Calculated properties

- gas-phase reaction Si(CH3)4 + HBr → SiBr(CH3)3 + CH4: ωB97M-V//ωB97X-D3(BJ) Eckart tunneling correction factor for the highest transition state at 100 °C 1, Eckart tunneling correction factor for the highest transition state at 200 °C 1, Eckart tunneling correction factor for the highest transition state at 300 °C 1, Eckart tunneling correction factor for the highest transition state at 400 °C 1
- ZrSi2 (zirconium disilicide) in No. 63, substitutional Ga on the Zr site, chemical potentials bounded by the elemental phases or spontaneous vacancy formation, competing compounds not considered: optB86b-vdW on r2SCAN geometries (remark: not checked against measurements) solution energy of Ga under Zr-rich conditions, relative to bulk Ga 4.24 eV, solution energy of Ga under Si-rich conditions, relative to bulk Ga 2.23 eV
- interstitial O near the interface of HfO2 on Si(001), 7.1 Å into the amorphous HfO2 from interface 2, the lower (001) face of Si against HfO2, bonded to 2 Hf + 1 O at charge 0, bonded to 3 Hf at charge -2: hybrid DFT (HSE06) (remark: one site in one model; shallow levels aren't counted; includes a wider rearrangement of the stack; its depth differs with its charge) stable defect charge state q from VBM to CBM of Si -2 e
- diamond cubic Si in Fd-3m, In on Si's site next to Zn on Si's site, net spin 1 μB at charge 0 and 0 μB at charge -1: DD-r2SCAN (remark: depends on the cell's size) configuration coordinate displacement ΔQ for the 0/-1 transition 0.69 amu^½ Å, max. atomic displacement, 0/-1 0.04 Å
- Mg3CdTe4 in P-43m, Ti on Cd's site, an ordered alloy: DD-RSH-CAM (remark: spin-orbit coupling matters here, and is left out; less sure for a partly filled d or f shell; this method missed its lab check) charge-state transition level (+/0) referenced to the VBM 1.06 eV, charge-state transition level (+/0) under the CBM 2.30 eV
- adsorbate-free Mo(110), band of the antisymmetric deformation of CH3 bonded to N (the higher in wavenumber of 2 such; 2 modes per cell) at the reacting site after the step SiMe3(NMe2) → SiMe3* + NMe2*, cell area 1.1 nm²: rev-vdW-DF2 (remark: such values missed their lab check in r2SCAN+rVV10; the product may have lower forms) intensity-weighted band centre (harmonic) 1432 cm-1
- Co in P63/mmc, free-standing 2.98 nm thick (10-10) film, 28 atomic layers, both faces Co-terminated and cut 0.71 Å above the next layer, 300 K, current along [1-210]: RPBE on rescaled PBEsol geometries (remark: not checked against measurements; a lower magnetic state may have been missed) ballistic conductance per unit width 41.7 G₀/nm, area-specific ballistic conductance G_bal/A 1.06 ×10¹⁵ S/m², bulk-normalized ballistic conductance per area 0.994, CRTA conductivity divided by the bulk value at identical τ 0.979, percentage of ballistic conductance carried by majority-spin electrons 47 %
- α-cristobalite SiO2(101) with 4.9 single silanols per nm², band of the bend of CH bonded to two C and Ru (mixed with the C-C stretch of CH bonded to two C and Ru; the 3rd highest in wavenumber of 5 such; 2 modes per cell) at the reacting site before the step O-Ru(C5H5)* + HCOOH → O-Ru(O2CH)* + CpH (earlier: RuCp2 binds at O-H and loses Cp as CpH), 1.6 nm² cell: rev-vdW-DF2 (remark: such values missed their lab check in r2SCAN+rVV10) intensity-weighted band centre (harmonic) 1027 cm-1